First-principles data

| compound | space group | system | theory | result |
|---|---|---|---|---|
| Br6CaHoNa | P-31c | - | r²SCAN+rVV10 | volume 31.6 Å3/atom |
| NpPdTe3Tl | P2_1/m | neptunium-237 Mössbauer spectra | r²SCAN+rVV10 | isomeric shift of Np referred to NpAl2 12 mm/s |
| PdTeTl | C2/m | - | r²SCAN+rVV10 | average QTAIM atomic volume of Tl 28.2 Å³; average QTAIM atomic volume of Pd 19.7 Å³; average QTAIM atomic volume of Te 32.4 Å³ |
| BaPt2Ga5 | Immm | - | r²SCAN | bare Drude plasma energy 4.87 eV; smallest principal Drude plasma energy ħω_p 4.03 eV; lowest plasmon frequency 12.82 eV; plasmonic figure of merit −ε′/ε″ at 633 nm 0.47; solar absorptivity of the opaque material 37 %; daylight transmission at 10 nm thickness 24 % |
| O8Si2V3 | Pc | - | r²SCAN+U | largest spin magnetic moment in an atom-centered sphere 1.94 μ_B; mean spin splitting ⟨ΔEs⟩ of the filled bands (topmost 1 eV) 0.009 eV; average spin splitting in the lowest 1 eV of unoccupied states 0.006 eV; ΔE (lowest non-altermagnetic order minus lowest altermagnetic order) 1.6 meV per magnetic atom |
| SrCo2O4 | Pmmn | - | r²SCAN+U | average Sr Bader charge 1.62 e; average Co Bader charge 1.48 e; average O Bader charge -1.14 e |
| La2Ni3CuGe4 | P-4m2 | - | r²SCAN | average La Bader charge 1.54 e; average Ni Bader charge -0.43 e; average Cu Bader charge -0.20 e; average Ge Bader charge -0.40 e |
| C24H22Br6N4O2Pt | P-1 | - | r²SCAN+rVV10 | pressure coefficient of the band gap dE_g/dP 11.3 meV/GPa; calculated slope of Eg versus the natural logarithm of volume -0.17 eV; calculated derivative of the smallest direct gap with respect to ln V 0.13 eV; bulk modulus 14.6 GPa |
| YIn2AlS6 | C2/c | - | r²SCAN+rVV10 | E above hull 91 meV atom⁻¹; crystal binding energy relative to isolated atoms 4.41 eV atom⁻¹; density ρ 3.66 g/cm³ |
| Ba3OP3Ta | Pnma | - | r²SCAN+rVV10 | minimum Ta–O interatomic distance 1.87 angstrom; minimum Ta–P interatomic distance 2.38 angstrom; minimum Ba–O interatomic distance 2.62 angstrom |
| AlCrTaO6 | P42nm | - | r²SCAN+U | pressure coefficient of the band gap dE_g/dP 5.9 meV/GPa; calculated slope of Eg versus the natural logarithm of volume -1.45 eV; calculated derivative of the smallest direct gap with respect to ln V -1.66 eV; volume dependence of the magnetic moment, ∂ln m/∂ln V 0.78; bulk modulus 245 GPa |
| AgIn3Se8Sn2 | R3m | - | r²SCAN+rVV10 | average QTAIM atomic volume of Ag 24.5 Å³; average QTAIM atomic volume of In 17.4 Å³; average QTAIM atomic volume of Sn 22.6 Å³; average QTAIM atomic volume of Se 32.0 Å³ |
| CoRh5Ta4 | P-1 | - | r²SCAN | plasma energy ħω_p 2.41 eV; rms band velocity at the Fermi level 2.09 ×10⁵ m/s; ρλ 20.0 ×10⁻¹⁶ Ω m²; ωp,min 2.13 eV; maximum Drude plasma frequency 2.68 eV; ρ0λ along the best axis 17.1 ×10⁻¹⁶ Ω m² |
| O6Ru2Yb | P-31m | - | r²SCAN | O NQCC (absolute value) 3.78 MHz; highest ν_NQR(O) 1.11 MHz |
| WFe4Al5 | P4/mmm | - | r²SCAN | plasma energy ħω_p 3.19 eV; rms band velocity at the Fermi level 3.70 ×10⁵ m/s; ρλ 19.4 ×10⁻¹⁶ Ω m²; ωp,min 2.76 eV; maximum Drude plasma frequency 3.38 eV; ρ0λ along the best axis 16.9 ×10⁻¹⁶ Ω m² |
| Rb2Ni2CoS4 | Fmmm | - | r²SCAN | Ni NQCC (absolute value) 47.0 MHz; highest ν_NQR(Ni) 24.4 MHz; electric field gradient Vzz at Co -12.1 ×10²¹ V/m²; EFG asymmetry (Co) 0.57; Co NQCC (absolute value) 123 MHz; highest ν_NQR(Co) 25.5 MHz |